the reaction SiClN(CH3)2* → SiN(CH3)2* + Cl* on Si-terminated NbSi2(10-12) / r2SCAN+rVV10//rev-vdW-DF2 (remark: not checked against measurements) / energy of reaction with all species adsorbed separately: -0.33 eV
fragmentation Ta(CH3)3Cl2(a) → Ta(CH3)2Cl2(a) + CH3(a) on (10-11)-oriented ε-TaN with nitrogen termination / rev-vdW-DF2 (remark: this method puts whole depositions too far uphill) / energy of reaction with all species adsorbed separately: -1.11 eV
otherwise H-covered Si(110), reaction I* + H* → HI(g) (recombinative desorption) at two bonded surface atoms (Ge-I and Ge-H), 1.25 nm² cell / HSE06-D3(BJ)//r2SCAN+rVV10 (remark: not checked against measurements) / reaction energy with products at infinite separation: 2.56 eV / energy change of reaction up to the adsorbed products: 2.01 eV / energy required to desorb the gaseous product: 0.55 eV
reaction IrCp(CO)2* + O* → Ir(CO)2* + cyclo[CH(O)CHCHCHCH]* on Ir(111) / RPBE//rev-vdW-DF2 (remark: this method puts whole depositions too far uphill) / energy of reaction with all species adsorbed separately: -0.07 eV
dissociation of adsorbed Al(CH3CH(CH2)CH3)2 into adsorbed Al(CH3CH(CH2)CH3) and CH3CH(CH2)CH3 on Al/Ir-terminated IrAl(110) / RPBE//rev-vdW-DF2 (remark: this method puts whole depositions too far uphill) / energy of reaction with all species adsorbed separately: -0.71 eV
bare Ru(0001), reaction Ru(tmm)(CO)3 → C7H5O3Ru* + H* (by C-H scission; Ru(tmm)(CO)3 = tricarbonyl(trimethylenemethane)ruthenium) at a full inhibitor layer of butanal (bound by butanal → C4H7O* + ½ H2; 3.8 per nm²), less one molecule per cell,, 1.57 nm² cell / r2SCAN+rVV10 (remark: not checked against measurements; the inhibitors move aside, over an unknown barrier) / E(adsorbed products) − E(separated reactants): -1.01 eV
the reaction SiI2CH3* → SiICH3* + I* on Si-terminated Mo3Si(110) / optB88-vdW//rev-vdW-DF2 (remark: not checked against measurements) / energy of reaction with all species adsorbed separately: 0.03 eV
reaction of adsorbed Si2H6 with adsorbed Br to give adsorbed SiH3SiH2 and adsorbed HBr on Mo(110) pre-covered with 5.3 Br atoms per nm², 1.12 nm² of surface per periodic cell / r2SCAN+rVV10//rev-vdW-DF2 (remark: not checked against measurements; an adsorbed state may be short-lived; only a state on top of the layer, and a chemisorbed one may have been missed; it may split as it lands; the layer rearranges into a higher form than its reference, and a lower one may exist) / energy of reaction with all species adsorbed separately: -0.12 eV